Q: What does r2SCAN+rVV10 give for the reaction O-H* + Nb(OEt)5 → O-Nb(OEt)4* + EtOH (first ligand exchange) on α-cristobalite SiO$_{2}$(101) slab with 4.9 single Si–OH groups per square nanometer of surface (lateral cell size 1.63 nm²) (remark: this method missed its lab check on barriers)?
A: The activation energy from the adsorbed state is 0.03 eV, the E(TS) − E(separated reactants) is -1.57 eV, the reverse activation energy relative to the adsorbed products is 0.39 eV and the largest energy rise from any state to any later state along the reaction coordinate, including product desorption is 1.03 eV.